We ran r2SCAN+D4 on InGa2N2As (Imm2) (+1.5% (001) biaxial strain, out-of-plane dimension fixed) and found that its theoretical band gap is 0.00 eV.

We ran LDA+U+SOC on Cd4SSe2Te (Cmmm) and found that its theoretical band gap is 0.00 eV.

When LT-zirconium(IV) molybdate (ε_[010] = +2%, uniaxial) is calculated with MGGAC, the theoretical band gap is 3.84 eV.

We ran r2SCAN on Zn6Te5O (P31m) and found that its theoretical band gap is 0.43 eV.

We ran TASK on Cs2Al2P2S (C2/m) (-1% isotropic strain within the (001) plane) and found that its theoretical band gap is 3.00 eV.

When Ca2BeN2 (I4/mmm) is calculated with PBE0-1/3, the theoretical band gap is 3.28 eV.

When AgCu2Pt (P-6m2) is calculated with LDA (VWN), the theoretical band gap is 0.00 eV.

When ordered Ga0.5Al0.5BP2 (Pm) is calculated with HSE06, the theoretical band gap is 1.15 eV.